AM05 gives Sr4CrMoO8 (Cmmm) (remark: doubtful: it includes the strain energy of another functional's geometry) an energy of mixing from Sr2MoO4 and Sr2CrO4 in the I4/mmm structure of -42.75 meV/atom.
hybrid DFT (HSE06) predicts that the Na3BrI2(100) surface (Immm) (11.0 Å film) has an ionization potential of 6.33 eV.
DFT (PBEsol) gives the In5Sn2(001) surface (C2/m) (7.4 Å film) a mean distance to the nearest neighbour of 3.126 Å, a distance between the film's outermost nuclei of 6.091 Å and a shortest distance between two atoms of 3.110 Å.
PET-OMat-S (machine-learned potential) gives Ta2Mo2WCrN6 (Cm) a formation energy of -0.61 eV/atom.